- PbPd2 (space group P6_3/mmc, No. 194): DFT (PBEsol) incompressibility 142 GPa
- PbNiO3 (space group Pm-3m): MACE-MPA-0 (machine-learned potential) incompressibility 131 GPa